First-principles data

NiAl (nickel monoaluminide) (No. 221), vacancy-mediated migration of Os, Ni-site substitutional–vacancy pair, vacancy also on the Ni site by PBEsol on r²SCAN geometries (remark: the same calculation in r2SCAN missed its lab check) -> E_a for diffusion at constant c_v 3.69 eV
gas-phase ion-pair formation e⁻ + NbCl5(NMe3) → NbCl4(NMe3)⁺ + Cl⁻ + e⁻ by B2GP-PLYP-D3(BJ)//ωB97X-D3(BJ) (remark: not checked against measurements) -> thermochemical threshold at 0 K 6.36 eV